Compound & System & Method & Remark & Result \\
\hline
a free-standing (011) film of 8 cation layers cut from polar orthorhombic (Pca21) HfO2 & polar axis c, with 2 H2O taken up on each face per 37 Å² cell & r2SCAN+rVV10 & the same calculation in HSE06 missed its lab check; sensitive to the arrangement of H; the k-mesh can miss a band edge & IP (bulk VBM, P⁺ surface) 4.69 eV; ionisation energy I from bulk E$_{v}$ at the surface with negative bound charge 7.13 eV \\
free-standing ($\bar{1}$01) slab of monoclinic (P21/c) Hf$_{0.5}$Zr$_{0.5}$O$_{2}$ with 8 cation layers & Hf and Zr alternating from plane to plane, clean and uncapped & r2SCAN+rVV10 & not checked against measurements; the k-mesh can miss a band edge & two-surface average ionization energy (IE) 6.75 eV; electron affinity averaged over both surfaces 2.15 eV; calculated band gap (counting any surface states) 4.60 eV \\
t-ZrO$_{2}$ (001) slab in vacuum (P42/nmc, 6 cation layers) & 2 adsorbed HF per face per 26 Å² surface unit cell, indices based on a 3.6 × 3.6 × 5.2 Å unit cell & HSE06 on r2SCAN+rVV10 geometries & not checked against measurements; it may have no barrier to the lower form; sensitive to the arrangement of H; only metastable; the k-mesh can miss a band edge & two-surface average ionization energy (IE) 8.48 eV; electron affinity averaged over both surfaces 2.92 eV; calculated band gap (counting any surface states) 5.55 eV \\